DFT results

Formula & Symmetry & Functional & Remark & Formation enthalpy [eV/atom] & expt. \\
\hline
WV₃Si₈ & Immm & DFT (PBEsol) & doubtful: it includes the strain energy of another functional's geometry & -0.51 & - \\
HfZrO₄ (HZO) & Cmmm & DFT-LDA & doubtful: it includes the strain energy of another functional's geometry & -3.81 & - \\
NbZrSrKO₆ & P4₂/mmc & DFT (PBEsol) & - & -3.00 & - \\
AlP (aluminum phosphide) & P6̄m2 & DFT-LDA & - & -0.14 & AlP (cubic, F-43m): formation enthalpy -164.4 kJ/mol (298 K) \\
NbSi₄C₅ & P3m1 & DFT (PBE) & - & -0.08 & - \\
BiInIr & F4̄3m & PET-MAD-S 1.6 (machine-learned potential) & - & -0.12 & - \\
Ga₂In₄SbAs₅ & C2 & r2SCAN meta-GGA & doubtful: it includes the strain energy of another functional's geometry & -0.36 & - \\
Pb₃GeO₅ & I4/mcm & WC & doubtful: it includes the strain energy of another functional's geometry & -1.26 & - \\